{"formula": "(010) ZrP2 surface", "sg": "No. 62", "case": "5.2 Å thick layer", "xc": "DFT-PBEsol", "mean distance to the nearest neighbour [Å]": 2.341, "distance between the film's outermost nuclei [Å]": 3.881, "shortest distance between two atoms [Å]": 2.196}